Simulation summary

PBEsol on HSE06 geometries predicts that a complex of a silicon-site vacancy and vanadium on the silicon site in 4H-CSi (4H polytype, charge -2, spin 1/2, on the hexagonal site of Si and the quasi-cubic site of Si, about C1 symmetry, nucleus: Si with 4 C at 1.83 to 1.91 Å, 1.83 Å from the atom with the most spin, the lower in isotropic coupling's size of 2 such) (remark: the ground state is unsure; the isotropic part lacks core polarization) has a Si-29 contact hyperfine constant of 18.0 MHz and an anisotropic ²⁹Si hyperfine constant b (A∥ = a + 2b) of 0.22 MHz.
DD-PBE0 on HSE06 geometries gives the point defect Rh(i) in diamond cubic Si (charge +1, spin 1, about Td symmetry, nucleus: Si with 4 Si at 2.35 to 2.36 Å, 4.54 Å from the atom with the most spin, mean of 12 alike) (remark: the isotropic part lacks core polarization) a Si-29 contact hyperfine constant of -5.99 MHz and an anisotropic ²⁹Si hyperfine constant b (A∥ = a + 2b) of -1.51 MHz.
DD-PBE0 on HSE06 geometries predicts that Mg on Si's site next to Si on N's site in beta-Si3N4 in P63/m (charge 0, spin 1/2, on the N site with 3 Si at a mean 1.73 Å, about Cs symmetry, nucleus: Si with 3 N at 1.87 to 1.99 Å, part of the defect, 4.6 Å from the atom with the most spin) (remark: the isotropic part lacks core polarization) has a Si-29 contact hyperfine constant of -0.27 MHz and an anisotropic ²⁹Si hyperfine constant b (A∥ = a + 2b) of 0.16 MHz.